At the EAM (force field) level, PtNi₅Al₂ (R-3m, rhombohedral) shows a mean atomic volume of 12.4 Å³ per atom.
According to DFT (PBE), Pd₅PbSn (R3m, rhombohedral) has a heat of formation of -0.26 eV per atom.
At the DFT (PBE) level, Ti3Zn (Pmm2) (+0.75% biaxial strain in the (001) plane) shows a theoretical Eg of 0.00 eV.
At the SCAN level, hexagonal diamond silicon (P6₃/mmc, hexagonal) shows an isotropic shear modulus μ (Hill approximation) of 68.05 GPa, an E_Hill of 166.3 GPa, a relative energy (diamond lattice taken as zero) of 11.47 meV atom⁻¹, a Poisson's ratio (Voigt–Reuss–Hill average) of 0.222 and a theoretical Vickers hardness (Hv, empirical model) of 10.28 GPa. When Si (Fd-3m) is measured, the shear modulus is 67 GPa (polycrystal, 298 K) and the Young's modulus is 179 GPa. When Si (cubic, Fd-3m) is measured, the Knoop hardness is 1150 kgf/mm² (298 K). When Si (phase not stated) is measured, the Poisson's ratio is 0.22 (single crystal, listed for {111} silicon).
According to LAK, ordered Hf₀.₈Zr₀.₂N (I4/mmm, tetragonal) ((001) in-plane biaxial strain of -2%) has a near-Fermi-level density of states (DOS, window half-width ≈ 0.2 eV) of 0.277 states/eV per atom.
According to DFT (PBEsol), LiLaPbP₂ (Pmmm, orthorhombic) has a mean atomic volume of 21.3 Å³ per atom.
At the DFT (PBEsol) level, Ge3Si (C2/m) (-2% biaxial strain in the (001) plane) shows a lattice constant a of 14.46 Å, a b-axis length of 3.880 Å, a lattice constant c of 6.882 Å, a volumetric mass density of 4.736 g/cm^3, a ⟨dNN⟩ of 2.397 Å and a shortest bond length from Si to its first coordination sphere of 2.357 Å.
At the PET-MAD-S 1.6 (machine-learned potential) level, ordered Cd₀.₅Zn₀.₅S (P3m1, trigonal) (ordered, space group P3m1, 12% unlike pairs) shows an E_rel (reference: P3m1 ordering, 25% unlike pairs) of 0.585 meV atom⁻¹.
According to r2SCAN meta-GGA, MnInGaO₄ (R3m, rhombohedral) (remark: not the ground state) has a theoretical Eg of 0.00 eV.
According to HSE06 hybrid DFT, W2TiVO8 (Immm) (-2.4% biaxial strain in the (001) plane) (remark: not the ground state) has a magnetization M of 0.25 μB/atom.
At the DFT (PBE) level, Mn₂PF (Pm, monoclinic) shows an average distance from the F site to its 3 nearest neighbors of 2.174 Å.
According to DFT (PBEsol), PrAlO3 (R-3c) has a magnetization M of 0.40 μB/atom.